PET-OMat-S (machine-learned potential) gives CaAl2Si2-type BaCd$_2$As$_2$ an atomic volume of 28 Å^3/atom. SevenNet-0 (machine-learned potential) gives NbW (R$\bar{3}$m) (remark: doubtful: it relaxed to a cell whose proportions differ from the given one's by over 8%) an atomic volume of 18 Å^3/atom.